Calculated properties

Within r²SCAN, 121Sb Mössbauer spectroscopy of Mg1 Rh1 Ru1 Sb1 in F-43m is found to have an isomer shift against InSb (Sb) of 3.86 mm/s and a quadrupole coupling (Sb) of 0.00 mm/s. The 121Sb Mössbauer spectrum of Sc6GaSb2 in P-62m was studied in r²SCAN, where its isomer shift against InSb (Sb) equals 1.92 mm/s, its quadrupole coupling (Sb) equals -0.61 mm/s, its field gradient Vzz (Sb) equals 1.40 ×10²¹ V/m² and its field gradient's asymmetry (Sb) equals 0.00.